Computed values

the reaction Al(CH3CH(CH2)CH3)(N(CH3)2)* → Al(N(CH3)2)* + CH3CH(CH2)CH3* on Al-terminated Al3Ti(110) | rev-vdW-DF2 (remark: this method puts whole depositions too far uphill) | reaction energy E_rxn, non-interacting separate adsorbates 0.94 eV
gas-phase reaction Rh(Me-amd)(cod) → Rh(cod) + Me-amd, Me-amd: N,N'-dimethylacetamidinato, cod: 1,5-cyclooctadiene | a collision-limit estimate on PBE0-D3(BJ) (remark: not checked against measurements) | maximum possible log10 k∞ at 200 °C, k∞ in s⁻¹ -19.4 | maximum possible log10 k∞ at 300 °C, k∞ in s⁻¹ -12.4 | maximum possible log10 k∞ at 400 °C, k∞ in s⁻¹ -7.4
AsH2⁻ + I dissociation channel of electron attachment to an isolated AsH2I molecule | PBE0-D3(BJ)//ωB97X-D3(BJ) (remark: not checked against measurements) | thermodynamic energy threshold E_thr at 0 K 0.94 eV
aqueous wet-etch step in which HF breaks the Si-Br bond of SiH2(SiH3)-Br (a cluster model for silicon previously etched with a halogen), explicit solvation by 3 further H2O, 1 mol dm⁻³ etchant, by an associative mechanism | ωB97M-V/C-PCM//B3LYP-D4 (remark: this method missed its lab check; no saddle was found, so a constrained structure stands in for it) | Gibbs free energy of TS2 (Si–Br bond cleavage) relative to the separated reactants at 25 °C 26.9 kJ/mol
NiSi (space group Pnma), Fe replacing Ni | DFT (r2SCAN) (remark: not checked against measurements) | formation energy relative to the most stable Fe site in the extreme Ni-rich limit, where a native defect has zero formation energy 0.28 eV | formation energy relative to the most stable Fe site in the extreme Si-rich limit, where a native defect has zero formation energy 0.00 eV | E_f − E_f,min for Fe sites at mid-range chemical potentials 0.00 eV
O/Al(100) with 25.1 O atoms nm⁻² adsorbed on the originally clean surface, 1.27 nm^2 surface supercell | r²SCAN+rVV10 (remark: a rebuilt layer, which a real surface needn't reach) | number of back bonds broken in the simulation cell 68
bare (111) face of copper, 3-hexyne adsorbed, at a gas pressure of 10 Pa, in a 0.88 nm² simulation cell | transition-state theory on rev-vdW-DF2//r²SCAN+rVV10 (remark: this method missed its lab check on desorption) | log10 of the equilibrium fractional coverage by the intact molecule at 250 °C, ignoring reactions -1.1
perovskite SrTiO3 with 1 La for Sr and 1 Al for Ti in 4 formula units, lowest arrangement found, (001) film clamped to the lattice of SrMoO3, space group P1, pseudocubic axes a ≤ b, single domain at 0 K and fixed strain | DFT-PBEsol (remark: the same calculation in r2SCAN+rVV10 missed its lab check; for one orientation of the dopants; the cell is polar, so this may be a frozen ferroelectric's response; r2SCAN+rVV10 missed a lab check of how strain shifts anatase's soft mode; omits the quantum motion that keeps real SrTiO3 non-polar) | electric-field-induced polarisation at 1 MV/cm along the softer of the two film-normal directions 4.64 μC cm⁻² | stored energy density at an out-of-plane field of 1 MV/cm in the softer direction 2.33 J/cm³